harmonic transition-state theory on rev-vdW-DF2 gives the reaction CH3CH2OH* → CH2CH2OH* + H* on Rh(111) precovered with 3.0 PF3 per nm² (1.01 nm² cell) (remark: this method missed its lab check on clean surfaces' barriers) a log10 of the forward rate constant in s⁻¹ (200 °C) of 7.0, a log10 of the forward rate constant in s⁻¹ (300 °C) of 7.9, a log10 of the forward rate constant in s⁻¹ (400 °C) of 8.6 and a log10 of the backward rate constant in s⁻¹ (300 °C, per site at unit coverages) of 7.6.